Computed values

1. aqueous oxidation of the Si-Si bond of Si(SiH3)2(OH)-SiH3 (a cluster model of silicon) by H2O2 with F⁻, 3 further explicit waters, etchant at 1 mol/L, its parts already together, an alternative to the lowest path found, multistep oxidation: LC-ωPBE-D3(BJ)/SMD//B3LYP-D4 (remark: this method missed its lab check) effective activation Gibbs energy at 25 °C (maximum rise above the lowest preceding minimum, reactants included) 108.8 kJ/mol
2. elementary step N2H4* → 2 NH2* over Ru(0001) in the presence of 1.9 coadsorbed acac ligands per nm², 1.59 nm² cell, acac: acetylacetonate: r2SCAN+rVV10//rev-vdW-DF2 (remark: the same calculation in rev-vdW-DF2 missed its lab check on clean surfaces' barriers) barrier height from the adsorbed reactant to the transition state 0.76 eV, E_TS − E(separately adsorbed products) 1.86 eV
3. bixbyite-structured In2O3 (111) surface without adsorbates, etch step CH3Cl(g) → CH3 (on 1 O) + Cl (on 2 In) (CH3Cl breaking its C-Cl bond), 1.78 nm² supercell: transition-state theory on HSE06-D3(BJ)//r2SCAN+rVV10 (remark: not checked against measurements) log₁₀[r(1 Torr, 250 °C)/s⁻¹] for reaction from the gas phase (r per free site) -7.4, log₁₀[r(1 Torr, 600 °C)/s⁻¹] for reaction from the gas phase (r per free site) -3.4, log10 of the rate constant in s⁻¹ for reaction from the adsorbed state at 25 °C -16.6, log10 of the rate constant in s⁻¹ for reaction from the adsorbed state at 250 °C -4.2, log10 of the rate constant in s⁻¹ for reaction from the adsorbed state at 600 °C 2.5
4. o-Hf0.75Zr0.25O2 (Pca2₁, polar) with 6.25% of O sites vacant and uncompensated, zero stress, single Hf24Zr8O60 SQS, single domain, axis 1 ∥ long axis, axis 3 ∥ P (fluorite reference): r2SCAN+rVV10 (remark: not checked against measurements) piezoelectric coefficient d33 -4.3 pm/V, piezoelectric coefficient d31 -1.1 pm/V, piezoelectric coefficient d32 -1.9 pm/V, piezoelectric coefficient d15 -1.2 pm/V, piezoelectric coefficient d24 6.8 pm/V, d33,f with in-plane substrate clamping, along c -5.38 pm/V
5. reaction cyclo[CCHCHCHCH]* → CHCHCHCHC* on Ru/Si-terminated CsCl-type RuSi(110): r2SCAN+rVV10//rev-vdW-DF2 (remark: not checked against measurements; the surface itself rearranges) reaction energy for separately adsorbed reactants and products 0.17 eV
6. the gas-phase protolysis BCl3 + CH3CH(CH3)OH → BCl2OCH(CH3)2 + HCl: transition-state theory with Eckart tunneling on CCSD(T)//ωB97X-D3(BJ) (remark: the same calculation in ωB97M-V missed its lab check on rates) log10 k at 100 °C (high-pressure limit, k in cm³ molecule⁻¹ s⁻¹) -17.7, log10 k at 200 °C (high-pressure limit, k in cm³ molecule⁻¹ s⁻¹) -17.1, log10 k at 300 °C (high-pressure limit, k in cm³ molecule⁻¹ s⁻¹) -16.7, log10 k at 400 °C (high-pressure limit, k in cm³ molecule⁻¹ s⁻¹) -16.4
7. Ti-doped polar orthorhombic HfO2 (Pca2₁) with Ti on 6.25% of cation sites, (111) film under +1% biaxial strain, one quasirandom Hf30Ti2O64 supercell, lowest of the unconstrained polarization-reversal paths found, 32 f.u. reversed: HSE06 on r2SCAN+rVV10 geometries calculated band gap (at the transition state) 5.10 eV
8. the reaction N(CH3)3* → CH3N(CH2)CH3* + H* on Ir(111): RPBE//rev-vdW-DF2 barrier height from the adsorbed reactant to the transition state 0.90 eV, TS energy vs. gas-phase reactant 0.74 eV
9. an N dangling bond (backed by three Ga) near the interface of Si3N4 on GaN(1-100), 1.0 Å into the GaN from interface 2, total charge 0, reaction: N• + H2 → N-H + H: HSE06 (remark: one path at one site in one model; a doubtful saddle; no saddle lies above both ends; more than one step, with one saddle converged; not checked against measurements) reverse energy barrier 1.09 eV
10. bare W(110) surface, reaction [C6H5N]H* + HfCp2Me2 → [C6H5N]Hf(C5H5)2Me* + CH4 (HfCp2Me2 = bis(cyclopentadienyl)dimethylhafnium) at a full inhibitor layer of aniline (bound by aniline → C6H6N* + ½ H2; 2.0 per nm²), 1.48 nm² surface unit cell: r2SCAN+rVV10 (remark: not checked against measurements) E_TS relative to the separated reactants -0.03 eV, ΔE‡ (from the adsorbed state) 0.97 eV, ΔE_rxn (separated reactants → adsorbed products) -2.01 eV, overall reaction energy, separated reactants to separated products -1.84 eV
11. red copper oxide (Cu2O) in Pn-3m, Cl-H pair (Cl_O–H_i), lowest-energy configuration for each charge state: DD-r2SCAN (remark: not checked against measurements) relaxation volume of the defect with charge 0 7.8 Å³, (dE_f/dε_∥)_min over orientations, (001) biaxial strain, tension positive, q = 0 -24 meV/%, maximum dE_f/dε over defect orientations for biaxial tensile strain in the (001) plane, charge state 0 -6 meV/%, lowest slope of formation energy vs. tensile strain among defect orientations, uniaxial stress along [110], charge 0 -46 meV/%, strain derivative of the defect formation energy for uniaxial stress along [110] (tensile strain positive), charge state 0, maximum over defect orientations 36 meV/%
12. hydroxylated monoclinic ZrO2(-111), with 4.5 bridging OH per nm², carrying the product of O-H* + MoO2Cl2 → O-MoO2Cl* + HCl, reaction MoO2Cl* + H2 → MoHO2* + HCl, surface cell area 1.33 nm², p = 10 Pa: transition-state theory on r2SCAN+rVV10 (remark: not checked against measurements; the precursor's own reaction is doubtful) log10[k_des(product) (s⁻¹)] at 250 °C 13.0, log10 of the reaction probability per impingement at T = 250 °C -17.6
13. ligand substitution [Ru(H2O)6]³⁺ + C6H5O3⁻ → [Ru(C6H5O3)(H2O)4]²⁺ + 2 H2O in water, ligand, in any protonation state: maltolate: ωB97M-V/SMD//B3LYP-D4 with no outer waters (remark: this method missed its lab check; the method's mean absolute error on like measurements is 8.1 log units) decadic logarithm of the complexation constant at 25 °C 30.6, standard Gibbs free energy change for the reaction at 25 °C -174.5 kJ/mol
14. MeSH adsorbed on amorphous Si2N2O with 1.7 NH2, 3.4 OH and 3.4 NH per nm², molecular adsorption, coverage 0.85 nm⁻²: r2SCAN+rVV10 (remark: one small patch, and a learned potential made the glass; the surface is metastable, as it has a lower form) minimum H-bond length, adsorbate S-H···N (H···acceptor distance) 2.06 Å, maximum change in S–H bond length upon adsorption 0.019 Å, maximum change in S–C bond length upon adsorption 0.005 Å, maximum change in C–H bond length upon adsorption 0.001 Å
15. gas-phase dissociative electron attachment e⁻ + IrCp(CO)(SMe2) → IrCp(SMe2)⁻ + CO: r2SCAN-D4//ωB97X-D3(BJ) (remark: not checked against measurements) thermodynamic energy threshold E_thr at 0 K 2.48 eV
16. InGaZnO4 (R3m) with Nb on 25% of the In sites (3.1×10²¹ cm⁻³), crystal with Ga and Zn in separate layers, periodic array of neutral dopants, at the undoped r2SCAN lattice, site symmetry 3m, no spin-orbit coupling: TASK on r2SCAN geometries (remark: not checked against measurements; another form is close in energy, and other methods may prefer it; dopant states pin the Fermi level, so the carrier count is an estimate) band velocity relative to the undoped band's (corrected for the array's band folding, conduction band, at the level that 0.5 electrons per dopant would reach) 0.93, spectral weight kept by the unfolded band (conduction band, at the level that 0.5 electrons per dopant would reach) 83 %, share of the band on Nb (conduction band, at the level that 0.5 electrons per dopant would reach) 9.5 %, share of the band on the replaced atom before doping (conduction band, at the level that 0.5 electrons per dopant would reach) 5.9 %
17. alpha-aluminum(III) oxide, Y on the Al site (YAl), zero net charge: PBEsol on-site force constant of Y along the softest direction 16.1 eV/Å², intermediate principal value of the onsite force-constant tensor Φ_ii of the yttrium atom 30.9 eV/Å², Y self-force constant along the stiffest principal axis 30.9 eV/Å²
18. 4H-carborundum, B-vacancy pair (BSi–VC), 4H host, defect with charge +1 and trigonal C3v symmetry: PBEsol at r2SCAN's lattice interatomic distance d_B–C from the defect B, averaged over 3 adjacent C atoms 1.631 Å
19. wurtzite ZnO co-doped with Li (16.7% of cation sites) and Al (16.7% of cation sites), relaxed lattice parameters and positions (zero stress), one Zn32Li8Al8O48 SQS, no configurational averaging: HSE06 (remark: the same calculation in r2SCAN+rVV10 missed its lab check) high-frequency relative permittivity ε_∞ perpendicular to c 3.35, ε_zz^∞ (z ∥ c) 3.41
20. β-Si3N4(0001) with 6.0 NH2 and 6.0 NH per nm², band of the scissor of NH2 bonded to Mo (one mode per cell) at the reacting site after the step N-MoF5* + NH3 → N-MoF4(NH2)* + HF (earlier: MoF6 binds at N-H and loses F as HF; one surface proton had also moved), 1.5 nm² cell: PBEsol (remark: not checked against measurements; the product may have lower forms) surface-normal component of the infrared intensity per cell 19 km/mol
21. shorted FeCAP made of (111)-oriented Pca21 Hf0.5Zr0.5O2 and Ru(0001) electrodes, 6 cation planes thick, ordered alloy, hcp Ru strained to fit the film, abrupt single-domain model, polarization counted from cubic fluorite, with 1/2 O added and 1/2 H added for each outermost cation at its top interface, polarized away from the top interface: PBEsol on r2SCAN+rVV10 geometries (remark: the same calculation in HSE06 missed its lab check) Φ_n (P pointing away from the interface) 2.01 eV, electron Schottky barrier height with polarization pointing toward the interface 1.80 eV, φ_Bp at the interface where P points from the electrode into the film 2.01 eV, p-type Schottky barrier with polarisation pointing towards the interface 2.23 eV
22. Si dangling bond (backed by two Ge and one Si) with added NH2 near the interface of HfO2/SiO2 on Si0.75Ge0.25(001) strained to Si, d = 0.6 Å from interface 4 into Si0.75Ge0.25, lower Si0.75Ge0.25(001)/SiO2 interface: r²SCAN (remark: one site in one model; the site was built around H, so may be tight; a lower structure may be missing; the passivant also bonds to other atoms; not checked against measurements) binding energy with respect to a gas-phase NH2 radical, positive when bound, with charge q = 0 before and after 3.26 eV, binding energy (positive if bound) relative to a free NH2 radical (Fermi level at the VBM of Si0.75Ge0.25) 3.26 eV, binding energy (positive if bound) relative to a free NH2 radical (Fermi level at mid-gap of Si0.75Ge0.25) 3.25 eV, binding energy (positive if bound) relative to a free NH2 radical (Fermi level at the CBM of Si0.75Ge0.25) 2.97 eV
23. clean (100)-oriented TiN surface, reaction Mo(C6H6)2 → C12H11Mo* + H* (by C-H scission, on the surface's metal atoms) at a full inhibitor layer of bis(dimethylamino)dimethylsilane (bound by SiMe2(NMe2)2 → SiC4H12N* + C2H6N*; 1.1 per nm²), 1.78 nm² surface unit cell: optB88-vdW//r2SCAN+rVV10 (remark: not checked against measurements; a structure isn't fully relaxed; from a constrained structure, not a true saddle) E_TS relative to the separated reactants 1.19 eV, E_TS(inhibited) − E_TS(uninhibited), each at its best site 0.88 eV
24. gaseous Si3Cl8⁻, doublet, anion of: octachlorotrisilane: ωB97X-D3(BJ) lowest Hirshfeld spin population among the silicon atoms 0.19, most positive spin population of an individual silicon atom from Hirshfeld analysis 0.37
25. bare Ru(0001) versus methylated amorphous SiO2 (a model of SiOCH), with 2.8 Si-CH3 and 1.4 OH per nm², initial uptake of bis(ethylcyclopentadienyl)ruthenium after the inhibitor diethyl disulfide (100 Pa; a full layer wherever it stays), p_precursor = 10 Pa: transition-state theory on optB88-vdW//r2SCAN+rVV10 (no better than guessing on published processes) (remark: r2SCAN+rVV10 missed its lab check on sticking probabilities; first steps on ideal surfaces, not a film's selectivity; one patch of a glass that a learned potential made; the limits are for a further step that takes 1 s or no time; the slab may have a lower form; this approach missed its lab check on selectivity; uptake on Ru(0001) is rough; uptake on SiOCH may be too high) lower limit of log10 of the uptake-rate ratio Ru(0001)/SiOCH at 150 °C 9.3, log10(uptake rate on Ru(0001) / uptake rate on SiOCH) at 150 °C, upper limit 13.0
26. low-density non-crystalline InGaZnO4 (mass density 5.53 g/cm³), Ga atom (bonded to 4 O at 1.84 to 1.90 Å), no defects, quench #3: HSE06 on r2SCAN geometries (remark: such values missed their lab check; a learned potential made the glass) quadrupole interaction constant C_Q of the ⁷¹Ga nucleus -16.4 MHz
27. gas-phase dissociative ionization e⁻ + ZnCl(OEt) → Zn(OEt) + Cl⁺ + 2 e⁻: r2SCAN-D4//ωB97X-D3(BJ) (remark: not checked against measurements) thermodynamic energy threshold E_thr at 0 K 17.47 eV
28. Nb single atom + V_S(top) in free-standing 1H-WS2 monolayer, relaxed adsorption configuration, approached from below: r2SCAN+rVV10 (remark: this method missed its lab check) atom height above the monolayer mid-plane -3.01 Å
29. amorphous SiO2 with 4.1 OH per nm², Si atom (in C6H15O3Si; bonded to 3 O, and to O of the surface) of the adsorbed product of the step O-H* + Si(OEt)4 → O-Si(OEt)3* + EtOH, coverage 0.69 per nm²: HSE06 ΔSCF on r2SCAN+rVV10 geometries (remark: its lab check passed, but had no case like this; one small patch, and a learned potential made the glass; the surface is metastable, as it has a lower form; the product may have lower forms) Si 2p3/2 binding energy (referenced to the vacuum level of the adsorbate-free surface, calibrated to one measured line) 108.11 eV, ΔE_B(Si 2p3/2) relative to the substrate line -0.80 eV
30. *CH2C → *CHC + *H over Rh(111): optB88-vdW//rev-vdW-DF2 (remark: not checked against measurements) reaction energy for separately adsorbed reactants and products 0.46 eV
31. rutile (titanium(IV) oxide), H-H pair (H_i–H_i), charge +1, spin 1/2, about C1 symmetry, nucleus: Ti with 6 O at 1.99 to 2.04 Å, with the most spin: DD-PBE0 on HSE06 geometries (remark: not checked against measurements; this charge is never the stable one) e²qQ/h of ⁴⁷Ti 22.7 MHz
32. C-doped monoclinic ZrO2 (P21/c) with 12.5% of cation sites substituted, relaxed lattice parameters and positions (zero stress), one Zr28C4O64 SQS, no configurational averaging: r2SCAN+rVV10 (remark: not checked against measurements) shortest pseudocubic lattice parameter 5.150 Å, intermediate pseudocubic lattice parameter 5.202 Å, longest pseudocubic axis 5.345 Å